Simulation summary

Q: What does MS-PBEl give for Mn₂Au₃Al (space group P4mm)?
A: The magnetization M is 1.4 μB/atom.

Q: What does DFT-r2SCAN give for a neutral zinc vacancy (V_{Zn}) in MnNi₂Zn (space group Fm3̄m) (32-site supercell)?
A: The mean outward relaxation of the nearest neighbours around the defect is -0.066 Å and the maximum displacement of a host atom from its unrelaxed position is 0.066 Å.

Q: What does DFT-r2SCAN give for the (110) facet of AuAg₄ (space group I4/mmm) (t_film = 6.1 Å) (remark: doubtful)?
A: The DOS within ~0.2 eV of EF is 0.316 states/eV per atom.

Q: What does DFT-PBEsol give for NaAg₁₁Sb₄O₁₆ (space group P2) (remark: doubtful: the cell and its end members may not have kept one structure)?
A: The ΔE_mix vs. P4122 Ag₃SbO₄ and P4122 Na₃SbO₄ is -2.147 meV atom⁻¹.